Simulation summary

Crystal; Symmetry; Case; Functional; Remark; Result
baddeleyite-type hafnia; -; cobalt atom occupying a hafnium lattice site (Co_Hf), net spin 4 μB at charge -1 and 3 μB at charge -2; DD-r2SCAN; "from an extrapolated curve; such barriers missed their lab check, and real ones can be far lower"; classical thermal barrier for electron capture from the 1D configuration-coordinate model, starting charge state -1 2.25 eV
β-silicon nitride; -; rhodium atom occupying a silicon lattice site (Rh_Si), net spin 2 μB at charge -1 and 3 μB at charge -2; DFT-r2SCAN; "from an extrapolated curve; such barriers missed their lab check, and real ones can be far lower"; classical hole capture barrier at charge -2 from the configuration coordinate diagram 2.32 eV
low quartz (silicon dioxide); -; complex of an oxygen vacancy and a phosphorus atom occupying a silicon lattice site (V_O–P_Si), net spin 0 μB at charge +3 and 1 μB at charge +2, in a metastable form at charge +3; DD-r2SCAN; "the pair isn't bound at some charges; an unsure charge correction; the carrier changes its orbital on the way; such barriers missed their lab check, and real ones can be far lower"; "classical hole capture barrier at charge +2 from the configuration coordinate diagram 0.11 eV; non-radiative hole-capture barrier by Marcus theory, starting from charge state +2 0.13 eV"
gallium(III) nitride; -; strontium atom occupying a gallium lattice site (Sr_Ga), net spin 1 μB at charge 0 and 0 μB at charge -1; DD-r2SCAN; "from an extrapolated curve; such barriers missed their lab check, and real ones can be far lower"; classical hole capture barrier at charge -1 from the configuration coordinate diagram 0.11 eV
InGaZnO4; P2/m; vacancy of Zn, with its cations ordered, net spin 1 μB at charge -1 and 0 μB at charge -2; DFT-HSE06; "one charge is never the lowest (negative U); the carrier changes its orbital on the way; such barriers missed their lab check, and real ones can be far lower"; "classical thermal barrier for electron capture from the 1D configuration-coordinate model, starting charge state -1 0.12 eV; ΔE_b for e⁻ capture (Marcus), initial charge state -1 0.25 eV; non-radiative hole-capture barrier by Marcus theory, starting from charge state -2 0.01 eV"
4H-SiC; P63mc; Cr on Si's site, on the quasi-cubic site of Si, net spin 2 μB at charge 0 and 3 μB at charge -1; HISS; "from an extrapolated curve; such barriers missed their lab check, and real ones can be far lower"; classical thermal barrier for electron capture from the 1D configuration-coordinate model, starting charge state 0 0.34 eV
α-aluminum oxide; R-3c; ruthenium atom occupying an aluminum lattice site (Ru_Al), net spin 1 μB at charge -2 and 2 μB at charge -3, in a metastable form at charge -2; DD-r2SCAN; "one charge is never the lowest (negative U); such barriers missed their lab check, and real ones can be far lower"; "classical thermal barrier for electron capture from the 1D configuration-coordinate model, starting charge state -2 0.00 eV; ΔE_b for e⁻ capture (Marcus), initial charge state -2 0.00 eV"
germanium; -; complex of a hydrogen interstitial defect and a substitutional carbon impurity (H_i–C_Ge), net spin 1 μB at charge 0 and 0 μB at charge -1, in a metastable form at charge -1; HISS; such barriers missed their lab check, and real ones can be far lower; "classical thermal barrier for electron capture from the 1D configuration-coordinate model, starting charge state 0 0.00 eV; ΔE_b for e⁻ capture (Marcus), initial charge state 0 0.00 eV; non-radiative hole-capture barrier by Marcus theory, starting from charge state -1 0.27 eV"
silicon; -; substitutional palladium impurity (Pd_Si), net spin 0 μB at charge 0 and 1 μB at charge -1; DD-r2SCAN; "the spin is unsure; the carrier changes its orbital on the way; from an extrapolated curve; such barriers missed their lab check, and real ones can be far lower"; classical thermal barrier for electron capture from the 1D configuration-coordinate model, starting charge state 0 0.05 eV